antiperovskite Na3OCl, (110) surface plane, outermost layer a half layer of Na, subsurface NaOCl; DFT (r2SCAN); theoretical band gap at the surface: 2.29 eV
indium aluminum vanadium fluoride (InAlVF6) (space group P312, #149), (2-1-14) surface plane, outermost layer F, subsurface InAlVF4; r2SCAN+U; theoretical band gap at the surface: 2.25 eV
Ni3Fe4P6O24 (space group P-1, #2), (01-1) surface plane, outermost layer O (out of NiO2), subsurface NiO (out of NiO2) and PO2; r2SCAN+U; theoretical band gap at the surface: 2.04 eV
T2-Al2MgC2, (0001) surface plane, outermost layer Al, subsurface C; DFT (r2SCAN); theoretical band gap at the surface: 2.12 eV
tantalum vanadium oxide (TaVO4) (space group C2/m, #12), (001) surface plane, outermost layer 2 O, subsurface VO; r2SCAN+U; theoretical band gap at the surface: 1.62 eV
Fe2Cu2Ge4O13 (space group P2_1/m, #11), (001) surface plane, outermost layer 2 O, subsurface Ge; r2SCAN+U; theoretical band gap at the surface: 1.19 eV
MgMo2O5 (space group Cmcm), (001) surface, ending in O over Mo; r2SCAN+U; theoretical band gap at the surface: 1.55 eV
A-type Y2O3 (space group P-3m1), (0001) surface, ending in O over Y; DFT (r2SCAN); theoretical band gap at the surface: 4.69 eV